Simulation summary

crystal & space group & system & functional & remark & result \\
\hline
P21/c ZrO2 & - & coherent with the (001) plane of the polar phase at -3% biaxial strain, in its own most stable orientation & r²SCAN+rVV10 & - & Bader charge of Zr (average) 2.67 e; Bader charge of O (average) -1.34 e \\
Ni-terminated δ-Ni2Si(001) with a flat, clean surface & - & cleavage plane chosen to leave the surface layer 0.64 Å above the adjacent (Si) layer, primitive (1×1) cell & LAK + Boltzmann transport & the same calculation in r2SCAN missed its lab check on pure metals & degree of diffuse electron scattering, 1 - p (0 when purely specular) 0.162; excess resistivity × film thickness per surface, thick-film limit, mean over current directions 2.97 μΩ cm nm; resistivity size-effect coefficient per surface, Δρ × t, thick-film limit, transport along [010] 3.67 μΩ cm nm; resistivity size-effect coefficient per surface, Δρ × t, thick-film limit, transport along [100] 2.27 μΩ cm nm; fraction of drift momentum lost in electron scattering, 1 - p, before relaxation (0 if specular) 0.153; resistivity increase due to surface scattering times film thickness, per surface, for thick films with specularity set to zero 18.38 μΩ cm nm \\
H3PO4-mediated Si–O bond scission in the SiO2 model cluster Si(OSiH3)2(OH)-OSiH3 in water & - & 3 additional explicit water molecules, 1 M etchant, associative pathway, not the lowest path found & PBE0-D3(BJ)/SMD//B3LYP-D4 & this method missed its lab check & free energy of activation ΔG_act (25 °C, max. rise from reactants or any prior minimum) 78.7 kJ mol⁻¹ \\
N on O's site in amorphous In-Ga-Zn oxide (In:Ga:Zn = 2:1:1) & - & at an O site originally bonded to Ga at 1.87 Å, In at 2.10 Å, In at 2.25 Å, Fermi level at the conduction band minimum, against ½N2 and ½O2 & r2SCAN meta-GGA & a learned potential made the glass; not checked against measurements, and a related check on crystals missed; a single hole may be bound too weakly; one site in one model & charged-state formation energy (q = 0) 4.46 eV \\
an isolated pair of neutral Li and Xe atoms & - & lowest electronic state found & scalar-relativistic r²SCAN & - & E_HOMO at R = 0.35 Å -2.37 eV; E_HOMO at R = 0.4 Å -2.41 eV; E_HOMO at R = 0.45 Å -2.38 eV; E_HOMO at R = 0.5 Å -2.27 eV; E_HOMO at R = 0.6 Å -2.23 eV; E_HOMO at R = 0.7 Å -2.21 eV \\
the gas-phase dissociative electron attachment e⁻ + AlCl3(NMe3) → AlCl2(NMe3) + Cl⁻ & - & - & r²SCAN-D4//ωB97X-D3(BJ) & not checked against measurements & thermodynamic threshold (T = 0 K) 1.72 eV \\
bare Co(0001) slab & - & reaction CoCp2 → C10H9Co* + H* (by C-H scission; CoCp2 = bis(cyclopentadienyl)cobalt) at a full inhibitor layer of aniline (bound by aniline → C6H6N* + ½ H2; 2.0 per nm²), less one molecule per cell,, 10 Pa gas pressure, 1.47 nm² cell & transition-state theory on optB88-vdW//r²SCAN+rVV10 & not checked against measurements; an unconfirmed saddle; with estimated vibrations & lg(k/s⁻¹) for the reaction starting from the adsorbed state, 250 °C 9.0 \\
isolated neutral Cu–Y atom pair & - & most stable electronic state found, E = 0 for the dissociated atoms & scalar-relativistic r²SCAN & not checked against measurements & energy relative to the separated atoms at R = 2 Å -0.485 eV; energy relative to the separated atoms at R = 2.2 Å -1.588 eV \\
the reaction Ru(CO)* → Ru* + CO* on Ru(10-11) & - & - & rev-vdW-DF2 & this method missed its lab check & forward activation barrier from the adsorbed reactant 0.18 eV \\
diamond cubic Si & Fd-3m & Y on Si's site, charge 0, spin 1/2, about C1 symmetry, nucleus: Si with 4 Si at 2.32 to 2.37 Å, 2.32 Å from the atom with the most spin & PBEsol on HSE06 geometries & sensitive to the k-mesh; the isotropic part lacks core polarization & isotropic hyperfine interaction with the ²⁹Si nucleus -37.9 MHz; A_dip(²⁹Si) (A∥ = A_iso + 2A_dip) -1.62 MHz \\
water-solvated [Zn(C6H4O2)(H2O)4] complex & - & octahedral, singlet, ligand bound by 2 phenolic O; ligand, in any protonation state: catecholate & B3LYP-D4/C-PCM with 12 explicit outer waters & - & mean bond length from Zn to the ligand's phenolic O 2.055 Å; mean Zn–O(water) bond distance 2.184 Å; number of H-bonds donated by the solute to the outer waters 7; count of accepted hydrogen bonds from outer-sphere water 6 \\
Na2Si2O5 glass & - & reaction Si-O + H2O → Si-OH + H-O of one molecule with one Si-O bond, for one 1.57 Å Si–O bond chosen for a low-energy transition state, attacked Si bonded to 4 O, leaving O bonded to 1 Si and 3 Na at 92°, 100° and 147° to that bond & r²SCAN+rVV10 & this method missed its lab check on reaction energies; a learned potential made the glass; other bonds change too; the search is unsure in glasses with a metal; the attacked bond doesn't fully break & ΔE_rxn (vs. free molecule + empty glass, negative = favourable) -0.86 eV \\
amorphous In-Ga-Zn oxide (In:Ga:Zn = 1:3:2) & - & O atom (bonded to 1 In, 1 Ga and 1 Zn; 3.79 Å from the defect) at interstitial H (charge -1; as a hydroxyl; nearest metals Ga at 2.4 Å, Zn at 2.6 Å, In at 3.0 Å, Ga at 3.1 Å and Zn at 3.3 Å) & HSE06 on r²SCAN geometries & such values missed their lab check; a learned potential made the glass; metals trap two of the electrons, and in HSE06 such forms are almost never as stable as charge +1; includes a lasting rearrangement of the glass & ¹⁷O quadrupole coupling C_Q (eQV_zz/h) 6.08 MHz \\
one Au atom on free-standing monolayer 1H-WSe2 with two Se vacancies, one in each face and as close as they can be & - & - & RPBE on r²SCAN+rVV10 geometries & the same calculation in r2SCAN+rVV10 missed its lab check & depth of the deepest binding site below the free-atom energy (positive if bound) 1.55 eV; transition-state energy relative to the isolated atom, for passage through the sheet 1.00 eV; energy at the global minimum site vs. adatom on the pristine sheet -1.30 eV; energy change from an adatom on the pristine sheet to the transition state for crossing the sheet 1.25 eV \\
Mo(110) (clean surface) & - & surface Mo atom (bonded to 10 Mo, and to Si of the adsorbate; level with the adsorbate-free surface's top heavy atom; one of 2 alike) beside reacted SiH2 (split into SiH (on Mo) and H (on Mo)), θ = 0.89 nm⁻² & PBEsol ΔSCF on r²SCAN+rVV10 geometries & its lab check passed, but had no case like this; other products may be lower & E_B(Mo 3d5/2) (E_F = 0, calibrated to one experimental line) 227.57 eV; binding energy offset of the molybdenum 3d5/2 photoemission peak from the substrate's own peak -0.32 eV \\
Ru/o-Hf0.5Zr0.5O2/Ru stack in short circuit ((111)-oriented Pca2_1 film, (0001)-oriented metal) & - & abrupt monodomain MFM stack, ordered alloy of 6 cation layers, hcp Ru strained to the ferroelectric, 1/2 additional O per terminal cation at the top electrode, P taken relative to cubic fluorite and pointing toward that electrode & PBEsol on r²SCAN+rVV10 geometries & not checked against measurements & change in electron barrier height at the top interface relative to the stoichiometric interface 0.37 eV \\
amorphous SiO2 surface with F at an areal density of 4.1 atoms/nm² & - & surface O atom (bonded to Si, and to C of the adsorbate; 2.1 Å below the adsorbate-free surface's top heavy atom) beside reacted butanal (inserted into a surface Si-O bond), θ = 0.69 nm⁻² & HSE06 ΔSCF on r²SCAN+rVV10 geometries & its lab check passed, but had no case like this; one small patch, and a learned potential made the glass; the surface is metastable, as it has a lower form; other products may be lower & O 1s XPS binding energy referred to the vacuum level of the surface before adsorption and calibrated to a single measured peak 538.39 eV; binding energy offset of the oxygen 1s photoemission peak from the substrate's own peak -0.41 eV \\
gold (Au) & - & after r2SCAN structural relaxation & DFT (PBEsol) & - & G/A (ballistic) across (001) 0.864 ×10¹⁵ S/m²; G/A (ballistic) across (110) 0.900 ×10¹⁵ S/m²; G/A (ballistic) across (111) 0.840 ×10¹⁵ S/m² \\
[In(NO3)2(H2O)4]⁺ dissolved in water & - & octahedral, singlet, ligand bound by 2 O; ligand, in any protonation state: nitrate & ωB97M-V/SMD//B3LYP-D4 with no outer waters & - & In charge in Knizia's intrinsic atomic orbital scheme 1.67 e; IAO ligand charge q(NO3), mean per ligand -0.71 e; mean IAO charge of the aqua ligands 0.19 e; most positive H atomic charge (IAO) 0.448 e \\
the reaction CH2CHCH2O* + O* → CH2CHCHO* + OH* on Cu(111) & - & - & optB88-vdW//rev-vdW-DF2 & not checked against measurements & ΔE_rxn (species adsorbed separately) -0.31 eV \\
gaseous W(CO)(N2) & - & name: carbonyl(dinitrogen)tungsten & ωB97X-D3(BJ) & a ground state's spin is unsure & Hirshfeld charge on W 0.12 e; charge on the carbonyl ligand from Hirshfeld population analysis -0.15 e; Hirshfeld charge on the dinitrogen ligand 0.03 e; Hirshfeld spin population on the W atom 3.73; spin population (Hirshfeld) of coordinated CO 0.05; Hirshfeld spin population on the dinitrogen ligand 0.23 \\
one silver atom on an unsupported 1T-HfS2 monolayer with two sulfur vacancies, one on each side, at the closest possible distance & - & where the atom settles on the sheet & r²SCAN+rVV10 & - & Q_B(Ag) -0.45 e; Ag magnetic moment (Hirshfeld) 0.02 μ_B; total spin moment M_tot 1 μ_B; shortest Ag–Hf distance d_min 2.87 Å \\
organosilicate glass (SiCOH) with CH3/Si = 1/3 (Si30C10O55H30 model) & - & reaction Si-CH3 + H2O → Si-OH + CH4 of one molecule with one Si-CH3 bond, for one representative 1.83 Å Si–C bond, attacked Si coordinated by 3 O and 1 C, leaving C by 3 H and 1 Si, at 110°, 111° and 111° to the breaking bond & PBE0-D3(BJ) on r²SCAN+rVV10 geometries & the glass is a bond-switching model & calculated electronic gap of the cell at k = 0 before the gas molecule enters 8.00 eV; calculated E_g(Γ) of the cell in the reactant complex 7.83 eV; calculated Γ-point band gap of the cell at the transition state 7.29 eV; calculated Γ-point band gap of the product supercell 8.02 eV \\
Nb & Im-3m & Ru on Nb's site & RPBE & the same calculation in PBEsol missed its lab check & diagonal component of the isotropic elastic dipole tensor, P_11 = P_22 = P_33 (positive for lattice expansion) -5.7 eV \\
an isolated pair of neutral Cr and Rb atoms & - & lowest electronic state found, spin-unrestricted & scalar-relativistic ωB97M-V & unlike r2SCAN's & N_α − N_β at R = 0.35 Å 1; N_α − N_β at R = 1.5 Å 3 \\
rhodium monosilicide (RhSi) & P213 & silicon-on-rhodium-site plus rhodium monovacancy pair & DFT (PBEsol) & the same calculation in r2SCAN missed its lab check on diffusion in compounds; a lower path may exist & migration barrier 2.81 eV; diffusion activation energy Q, E_f + E_m, stoichiometric composition at 300 °C 7.99 eV \\
fluorinated β-Ga2O3(010), with 11.6 F per nm² & - & ligand transfer F* + SiCl4 → Cl* + SiFCl3, which hands Cl to a top Ga atom (originally bonded to 3 F and 2 O; already with 1 Cl in place of as many F), 1.37 nm² cell & HSE06-D3(BJ)//r²SCAN+rVV10 & r2SCAN+rVV10 missed its lab check on barriers; a lower path may exist; the surface is metastable, as it has a lower form & E_a from the adsorbed state 1.34 eV; energy of the TS referenced to the separated reactants 0.70 eV; reverse activation energy from the adsorbed products 1.90 eV; effective barrier including desorption, defined as the largest rise from any state to a later state 1.34 eV \\
Pt(CH2CHCH) adsorbed on Pt(111) & - & - & RPBE//rev-vdW-DF2 & the same calculation in rev-vdW-DF2 missed its lab check & formation energy referenced to solid Pt and gas-phase CH4 and H2 4.25 eV \\
gaseous NI3 & - & name: nitrogen triiodide & binary-encounter-Bethe (BEB) theory on Hartree-Fock orbitals with an ωB97M-V threshold & not checked against measurements & peak total electron-impact ionisation cross-section 17.0 Å²; peak position of the electron-impact ionization cross section 58 eV \\
zinc blende Al0.67Sc0.33N with Ga on 33.3% of the cation sites & - & stress-free, one quasi-random Sc16Al16Ga16N48 cell & r2SCAN meta-GGA & - & a-axis lattice parameter 4.580 Å \\
an O vacancy near the interface of amorphous Al2O3 on amorphous InGa3Zn2O8 & - & 5.0 Å into the amorphous InGa3Zn2O8 from interface 2, at a site bonded to 2 Ga + 2 Zn, Fermi level at the VBM of amorphous InGa3Zn2O8, against O2 molecules & HSE06 hybrid DFT & one site in one model; not converged with the cell's size; a lower structure may be missing; not checked against measurements & ΔH_f (q = +2) -2.06 eV \\
bare (0001) surface of α-Al2O3 & - & C atom (in C4H10AlO; bonded to H, O and 2 C) of reacted AlMe2(OiPr) (split into C4H10AlO (on Al and O) and CH3 (on Al)), θ = 0.73 nm⁻² & r²SCAN on r²SCAN+rVV10 geometries & other products may be lower & initial-state Bader charge of C (no core hole) 0.57 e; Bader charge of C with the core hole (hole charge included) -0.57 e; ΔN_Bader of the adsorbate (core-hole state minus ground state, overestimates charge transfer) 0.12 \\